We ran harmonic transition-state theory on r²SCAN+rVV10//rev-vdW-DF2 on CHNH* → HCN* + H* on D0₂₃-ZrAl₃(110), Al-terminated (remark: the same calculation in rev-vdW-DF2 missed its lab check on barriers) and found that its log10(k_1/s⁻¹), forward step, T = 200 °C is 1.1, its log10(k_1/s⁻¹), forward step, T = 300 °C is 3.3, its log10(k_1/s⁻¹), forward step, T = 400 °C is 4.8 and its log10(k_rev/s⁻¹) at 300 °C, per site at unit coverages is 3.4.
When an O vacancy (charge 0; 2.0 Å into the amorphous InGaZn4O7 from the interface; nearest its centre are Zn at 1.6 Å, Ga at 2.0 Å and Zn at 2.0 Å) in a stack of HfO₂ on InGaZn₄O₇ (both amorphous) is calculated with PBEsol on HSE06 geometries (remark: atoms' shifts narrowly missed their lab check; one small model of the interface; includes a wider rearrangement of the stack; atoms move off their sites), the initial-state Zn 2p BE with the defect minus that without it, for one atom 3.2 Å from the defect center is 0.02 eV, the initial-state In 3d BE with the defect minus that without it, for one atom 3.3 Å from the defect center is 0.34 eV, the defect-induced initial-state O 1s binding-energy shift for one atom 3.3 Å from the defect center (lower-valued of 2 site types at that distance) is -0.13 eV, the initial-state O 1s core-level shift (CLS) in binding energy due to the defect for a single atom at 3.3 Å from its centre (higher in value of 2 inequivalent sites there) is 0.19 eV, the defect-induced initial-state O 1s binding-energy shift averaged over 2 atoms 3.4 Å from the defect center is 0.07 eV and the initial-state O 1s BE with the defect minus that without it, for one atom 3.5 Å from the defect center is 0.91 eV.
When Hf on Al's site next to interstitial H in α-Al2O3 in R-3c (net spin 0 μB at charge 0 and 1 μB at charge -1) is calculated with HISS + one-dimensional multiphonon theory with HSE06 coupling (remark: from an extrapolated curve; such values missed their lab check badly, and real capture can be far faster), the electron-capture cross section of the 0 charge state at 300 K, direct multiphonon process is 5.1e-16 cm².
When bare InP(110) following chlorine adsorption, 10.9 × 10¹⁴ cm⁻² Cl added (in-plane supercell area: 1.47 nm2) is calculated with r²SCAN+rVV10 (remark: a rebuilt layer, which a real surface needn't reach; this method missed its lab check on level shifts), the VBM of the upper half of the slab vs. vacuum is -6.97 eV and the conduction band minimum of the slab's upper half relative to vacuum is -5.29 eV.
When an O atom (neighbours Ga at 1.91 Å (which has 3 O), In at 2.09 Å (6 O), In at 2.10 Å (6 O); 3.18 Å from the defect) at an O vacancy (charge 0; the missing O was bonded to 1 In and 2 Ga; nearest metals Ga at 1.5 Å, Ga at 1.8 Å, In at 2.9 Å, In at 2.9 Å and Zn at 3.2 Å) in amorphous In-Ga-Zn oxide (In:Ga:Zn = 1:2:1) is calculated with r²SCAN (remark: not checked against measurements; a learned potential made the glass; with the core hole its sign may differ), the O 1s XPS binding energy shift (initial-state approximation) referenced to the mean of all O sites in the defect-free film is -0.10 eV and the initial-state O 1s core-level binding energy shift relative to the same atom in the defect-free structure is -0.29 eV.
When a C atom (bonded to 3 H and Si; one of 3 alike) of intact adsorbed SiMe3(OMe) on surface-fluorinated (1̄11)-oriented monoclinic HfO₂ (fluorine areal density 18.3 nm⁻²) (adsorption density 0.76 nm⁻²) is calculated with r²SCAN ΔSCF on r²SCAN+rVV10 geometries (remark: not checked against measurements; the surface is metastable, as it has a lower form; a bond of the surface opens), the C 1s core-level shift referenced to C with 3 H neighbours and one Si neighbour in SiMe3(OMe) vapour is 1.04 eV, the initial-state part of the C 1s shift (relative to C bonded to 3 H and Si in gaseous SiMe3(OMe)) is 1.92 eV and the final-state (screening) part of the C 1s shift (relative to C bonded to 3 H and Si in gaseous SiMe3(OMe)) is -0.88 eV.
When the band of the wag of NH2 bonded to Mo and N (one mode per cell) at the reacting site after the step N2H4 → NHNH2* + H* (N2H4 dissociates at a bond to H) on θ_O = 0.5 ML on Mo(110), threefold hollow sites, (2×1) (slab model with a cell area of 1.1 nm²) is calculated with r²SCAN+rVV10 (remark: the product may have lower forms), the share of the assigned vibration in the band is 70 %.
We ran ωB97X-D3(BJ) on gaseous MoO2(CH3CH(CH3)O)I and found that its dipole moment is 4.06 D.
We ran RPBE on rescaled r²SCAN geometries on a free-standing wire, 0.59 nm across and running along [21̄1̄0], of NbSi₂ in P6₂22, hexagonal (modeled as a periodic Nb₃Si₆ cell of 9 atoms) (remark: partly reconstructed from the ideal cut; functionals differ widely on its moments) and found that its N(E_F) is 0.869 states/(eV atom).
When gaseous Ir(CH3N(CH3)NH)F5 is calculated with ωB97X-D3(BJ) (remark: spin-contaminated), the dipole moment is 13.17 D.
When the recoil ejection of Ge from the surface of H-passivated 2×1 Ge(100) surface with each dimer atom capped by a single H (Ge kicked along the outward surface normal, bonded by 4 Ge-Ge bonds, 2.72 Å beneath the topmost atom, 1.28 nm² supercell, T = 0 K) is calculated with r²SCAN molecular dynamics (remark: this method missed its lab check on differences between elements' cohesive energies; it probably has to squeeze past another atom), the energy threshold for recoil-induced ejection (E_thr) is 10.7 eV and the recoil threshold energy normalised by the frozen-atom removal energy is 1.40.
We ran r²SCAN+rVV10//rev-vdW-DF2 on the reaction Ni(acac)* + H* → Ni* + Hacac* on Al-terminated NiAl(100) (Hacac: acetylacetone (enol), acac: acetylacetonate) (remark: this method puts whole depositions too far uphill) and found that its reaction energy at infinite separation of the adsorbed species is 0.47 eV.